compound  system  method  remark  result
rocksalt MgO  V_Mg–Sc_Mg pair, charge +1, spin 1, about C2v symmetry, nucleus: Mg with 6 O at 2.00 to 2.23 Å, 2.23 Å from the atom with the most spin, mean of 2 alike  DD-PBE0 on HSE06 geometries  HSE06, which gave the structure, may spread the hole too far  C_Q(²⁵Mg) 6.44 MHz; atomic spin population (Voronoi partitioning) 0.009 electrons
h-BN  Mg_B–Mg_B pair, at the measured lattice, charge -1, spin 1/2, about C1 symmetry, nucleus: Mg with 4 N at 1.92 to 2.27 Å, part of the defect, 1.92 Å from the atom with the most spin  PBEsol on HSE06 geometries  this charge is never the stable one; the sign means little, as η is near 1  C_Q(²⁵Mg) 10.3 MHz
rutile TiO₂  V_O–Mg_Ti pair, charge -1, spin 1/2, about C1 symmetry, nucleus: Mg with 5 O at 1.95 to 2.04 Å, part of the defect, 3.38 Å from the atom with the most spin  PBEsol on HSE06 geometries  -  C_Q(²⁵Mg) 10.8 MHz; atomic spin population (Voronoi partitioning) 0.000 electrons
4H-SiC  Mg_Si–Be_Si pair, 4H polytype, charge 0, spin 1, on the hexagonal site of Si and the hexagonal site of Si, about C1 symmetry, nucleus: Mg with 4 C at 2.13 to 2.16 Å, part of the defect, 2.13 Å from the atom with the most spin  PBEsol on HSE06 geometries  may be spin-contaminated  C_Q(²⁵Mg) -1.95 MHz; atomic spin population (Voronoi partitioning) 0.083 electrons
baddeleyite-type HfO₂  W_Hf–Mg_Hf pair, charge -1, spin 1/2, about C1 symmetry, nucleus: Mg with 7 O at 2.04 to 2.46 Å, part of the defect, 3.19 Å from the atom with the most spin  r2SCAN on HSE06 geometries  -  C_Q(²⁵Mg) 5.76 MHz; atomic spin population (Voronoi partitioning) 0.002 electrons
wurtzite AlN  Mg_Al–Mg_Al pair, charge +1, spin 3/2, about C1 symmetry, nucleus: Mg with 4 N at 1.97 to 2.12 Å, part of the defect, 2.09 Å from the atom with the most spin  DD-PBE0 on HSE06 geometries  -  C_Q(²⁵Mg) -17.5 MHz; atomic spin population (Voronoi partitioning) 0.045 electrons